Computed values

SmOBr (space group P4/nmm) by r2SCAN+rVV10 => Pugh ratio (K/G) 1.37, longitudinal speed of sound 3.42 km s⁻¹, shear sound velocity 2.08 km s⁻¹, average elastic wave velocity vm 2.30 km s⁻¹, Debye temp. 251 K, minimum phonon thermal conductivity 0.56 W m-1 K-1
copper cobalt sulfide (CuCoS2) (space group P21/m) by DFT-r2SCAN => magnitude of the Co quadrupole coupling constant 35.2 MHz, max. NQR freq. (Co) 7.55 MHz
tin selenide (SnSe) (space group R3m) by DFT-r2SCAN => Eg (r2SCAN, no SOC) 0.17 eV [experiment: SnSe (phase not stated): band gap 0.9 eV (indirect, bulk)]
calcium ruthenium germanide (CaRuGe2) (space group P21/m) by DFT-r2SCAN => E_form -0.53 eV/atom